Task: estimate the LAK on r2SCAN geometries result for a Ga atom (bonded to 5 O; 3.88 Å from the defect) at interstitial H (charge +1; as a hydroxyl; nearest metals Zn at 2.5 Å, In at 2.7 Å, In at 2.8 Å, In at 2.8 Å and In at 3.4 Å) in a-In–Ga–Zn–O with cation ratio In:Ga:Zn = 10:1:1 (remark: such values missed their lab check; a learned potential made the glass).
Answer: ⁷¹Ga quadrupole coupling constant (C_Q) 24.3 MHz

Q: What does HSE06 on r2SCAN+rVV10 geometries give for a freestanding Hf$_{0.5}$Zr$_{0.5}$O$_{2}$ membrane with (011) faces and 8 cation layers, derived from the polar oIII polymorph (Pca2_1) (-1.5% in-plane biaxial strain, no adsorbates, polar axis along [001], Hf and Zr on alternating planes) (remark: this method missed its lab check; it may have no barrier to the lower form; only metastable; the k-mesh can miss a band edge)?
A: The ionisation potential from the bulk valence band maximum at the positively polarised face is 5.91 eV and the IE from the bulk valence band edge (P⁻ face) is 8.09 eV.

Q: What does r2SCAN+rVV10 give for polar Pca2₁ Hf$_{0.5}$Zr$_{0.5}$O$_{2}$ with cation-site Al and anion-site Cl fractions of 6.25% and 3.12% respectively (stress-free, Hf$_{15}$Zr$_{15}$Al$_{2}$O$_{62}$Cl$_{2}$ SQS supercell, one configuration)?
A: The Q$_{Bader}$(Al), mean is 2.58 e, the Q$_{Bader}$(Hf), mean is 2.73 e, the Q$_{Bader}$(Zr), mean is 2.68 e, the Q$_{Bader}$(O), mean is -1.37 e and the Q$_{Bader}$(Cl), mean is -0.77 e.

Task: estimate the B3LYP-D4/C-PCM with 12 explicit outer waters result for aqueous-phase [Cu(C$_{3}$H$_{4}$N$_{2}$)$_{3}$]+ (trigonal planar, singlet, ligand bound by 3 ring N, protonated at ring N ×3; ligand, in any protonation state: imidazole).
Answer: ⟨r(Cu–N_ring)⟩ 2.003 angstrom, total number of HBs donated to the outer solvating waters 3 and n$_{HB}$ accepted from outer-shell waters 1

Task: estimate the HISS result for a regular C-C bond with added NH near the interface of SiO2 on the polar faces of 4H-SiC (model 4) (4H-SiC(0001) Si-face/SiO$_{2}$, interface no. 1, 1.1 Å on the semiconductor side) (remark: one site in one model; the defect moves or rebonds away from this site; a lower structure may be missing; not checked against measurements).
Answer: energy released on binding a free NH radical (positive if bound), charge +2 throughout 3.79 eV and binding energy (positive if bound) relative to a free NH radical (Fermi level at the VBM of 4H-SiC) 3.79 eV

Task: estimate the r2SCAN-D4/SMD//B3LYP-D4 result for the aqueous cleavage of the Si-Si bond of SiH(OH)-Si on an edge of a ten-atom silicon cage capped with H, as on a (100) face (a cluster model of silicon), by HF$_{2}$⁻ with NH$_{4}$⁺ (with 3 extra water molecules treated explicitly, 1 mol L⁻¹ preassembled etchant, via an associative pathway) (remark: this method missed its lab check).
Answer: free energy of the pre-reaction complex with respect to the isolated reactants at 25 °C 17.8 kJ/mol, G(TS1) − ΣG(isolated reactants) at 25 °C (Si–F bond formation and 2 H transfers) 51.7 kJ/mol, G$_{rel}$ of the 1st intermediate (adduct, T = 25 °C, referenced to separated reactants) 33.7 kJ/mol, G$_{rel}$ of the second TS (Si–Si bond rupture, 25 °C, zero at the isolated reactants) 62.7 kJ/mol, G(INT2) − G(separated reactants) at 25 °C (bond broken, new group on the center) 43.4 kJ/mol and Gibbs free energy of TS3 (2 H transfers) relative to the separated reactants at 25 °C 37.9 kJ/mol

Task: estimate the r2SCAN+rVV10 result for the etch step (*Si)2SiCl2 → the surface without it + SiCl2(g) (SiCl2 leaving; once the site has reacted with 1 HCl) on Cl/Si$_{0.5}$Ge$_{0.5}$(100)-(2×1) at a coverage of one Cl on each dimer atom (at the Si that starts bonded to Cl at 2.06, Cl at 2.07, Si at 2.36 and Si at 2.38 Å, whose 2.36 Å bond breaks, whose 2.38 Å bond breaks, 1.22 nm² cell) (remark: not checked against measurements; includes the strain of a crowded layer; one random arrangement of the alloy; other bonds change too).
Answer: reaction energy to the adsorbed products, before desorption 2.23 eV

Task: estimate the r2SCAN+rVV10 result for an isolated Os adatom on Pt(100) (remark: this method missed its lab check on barriers; the adatom is metastable, as it's lower once it enters or rearranges the surface).
Answer: E$_{a}$ for hopping along the fast-diffusion direction 1.611 eV and E$_{exch}$, barrier for swapping with a top-layer atom 0.181 eV

Task: estimate the r2SCAN ΔSCF on r2SCAN+rVV10 geometries result for a C atom (bonded to H, 2 C and Co; one of 2 alike) of intact adsorbed CoCp2 on bare Co(0001) (coverage 1.19 per nm²) (remark: its lab check passed, but had no case like this; partly dissociated, with a bond stretched by over 18%; at best metastable, as a reacted form is lower).
Answer: BE(C 1s) relative to the Fermi edge with single-line experimental calibration 284.09 eV

Q: What does PBEsol ΔSCF on r2SCAN+rVV10 geometries give for a surface Ge atom (bonded to 3 Ge, and to C of the adsorbate; 1.5 Å below the adsorbate-free surface's top heavy atom) beside reacted ZnEt2 (split into C2H6OZn (with OH from the slab, on O) and C2H5 (on Ge)) on dimerized Ge(100) (2×1) fully covered by OH/H pairs, one per dimer, with the OH groups in line along one side of the row (adsorbed at an areal density of 0.78/nm²) (remark: its lab check passed, but had no case like this; a 3p hole stands in for the 3d one; other products may be lower)?
A: The Ge 3d5/2 binding energy (referenced to the vacuum level of the adsorbate-free surface, calibrated to one measured line) is 33.94 eV and the Ge 3d5/2 BE shift from the substrate signal is 0.06 eV.

Task: estimate the r2SCAN result for an O atom (bonded to 4 Zn; 3.93 Å from the defect) at interstitial H (charge -1; as H on metal; nearest metals Ga at 1.6 Å, Zn at 1.7 Å, Zn at 2.8 Å, Ga at 3.1 Å and Zn at 3.4 Å) in amorphous Ga-Zn oxide (Ga:Zn = 1:2) (remark: not checked against measurements; a learned potential made the glass; usually not the lowest form at this charge; includes a lasting rearrangement of the glass; without the cell's charged background, about 0.2 eV higher per unit of positive charge; with the core hole its sign may differ).
Answer: initial-state oxygen 1s core-electron binding energy minus its mean value in the film without defects 0.27 eV and ΔE$_{B}$(O 1s, initial state) with respect to the same site in the defect-free cell 0.23 eV

Task: estimate the r2SCAN result for Zn at the Σ3 (111)[1-10] symmetric tilt grain boundary (coherent twin) in fcc Ir (substituting for Ir, 1.3 solute atoms per nm²).
Answer: shortest Zn–Ir interatomic distance 2.72 angstrom, net atomic charge of the Zn solute from Bader analysis 0.69 e and dilation normal to the GB plane relative to the clean GB -0.01 angstrom

Task: estimate the HSE06 result for the complex formed by substitutional Sn on the Si site and substitutional N on the O site in α-quartz silica (lowest formation energy configuration for each q) (remark: the supercell may bias an open shell's anisotropy; its two charges lie on unlike sites or axes; not checked against measurements).
Answer: thermodynamic transition level ε(0/-1) relative to the valence band maximum at a hydrostatic volumetric strain of -1.5% 3.619 eV, thermodynamic transition level ε(0/-1) relative to the valence band maximum at a hydrostatic volumetric strain of +1.5% 3.606 eV, Fermi level above E$_{V}$ at which the stable charge state changes between 0 and -1, with -2% biaxial strain in the (001) plane 3.653 eV, Fermi level above E$_{V}$ at which the stable charge state changes between 0 and -1, with +2% biaxial strain in the (001) plane 3.560 eV, CTL (0/-1) from the valence band edge at -1% strain, [100] uniaxial loading, most favourable orientation 3.616 eV and CTL (0/-1) from the valence band edge at +1% strain, [100] uniaxial loading, most favourable orientation 3.586 eV

Q: What does PBEsol ΔSCF on r2SCAN+rVV10 geometries give for a surface Hf atom (bonded to 6 O, and to Cl of the adsorbate; 1.4 Å below the adsorbate-free surface's top heavy atom) beside intact adsorbed NbCl5 on non-crystalline HfO$_{2}$ carrying 6.7 OH per nm² of surface (adsorbed at an areal density of 0.84/nm²) (remark: its lab check passed, but had no case like this; one small patch, and a learned potential made the glass; its calibration, in a metal, may not carry over; a bond of the surface opens; less sure for a transition metal in a compound)?
A: The Hf 4f7/2 binding energy (referenced to the vacuum level of the adsorbate-free surface, calibrated to one measured line) is 20.85 eV.

Task: estimate the TASK on r2SCAN+rVV10 geometries result for polar o-phase (Pca21) Hf$_{0.5}$Zr$_{0.5}$O$_{2}$(001) with RuAl(110) top and bottom contacts shorted together (8 cation planes thick, ordered alloy, CsCl-type RuAl strained to fit the film, abrupt single-domain model, polarization counted from cubic fluorite, with 1/2 H added for each outermost cation at its top interface) (remark: not checked against measurements; such voltages were far off in lab checks, mostly with the wrong sign).
Answer: built-in potential at zero displacement field (top minus bottom electron barrier) 0.01 V

Task: estimate the RPBE result for Mn at the Cu(111)/B1-TaN(111) CSL interface (Ta termination) (one solute per 0.72 nm² of interface, lattice-matched at 13:9 surface cells with a 13.9° twist, mismatch strain of -2.3% and -2.3% taken up by TaN) (remark: the same calculation in r2SCAN missed its lab check; an idealized interface, with no sites tried inside the TaN; the partner has distorted; the conductor would break within itself first).
Answer: Rice-Wang embrittlement energy per solute atom, signed negative for embrittlers and positive for cohesion enhancers, solute ending up on the TaN fracture surface 0.20 eV